* O-deficient, Pr-doped monoclinic ZrO2 (P21/c), 6.25% of cation sites holding Pr and 1.56% of O sites empty for charge neutrality, stress-free, one quasi-random Zr30Pr2O63 cell: r2SCAN+rVV10 (remark: not checked against measurements) shortest lattice parameter of the pseudocubic cell 5.148 Å, intermediate-length cell edge in the pseudocubic setting 5.267 Å, largest of the three pseudocubic cell lengths 5.299 Å